Simulation summary

MACE-MPA-0 (machine-learned potential) predicts that Gd2S3-type Sc2O3 has a bulk modulus of 137 GPa. When Sc2O3 (Ia-3) is measured, the bulk modulus is 154 GPa.
SevenNet-l3i5 (machine-learned potential) predicts that Pb substituting for In (site 3 of 4) in In4NP2As in P1 (1 in 16) has a substitution energy of 0.2 eV.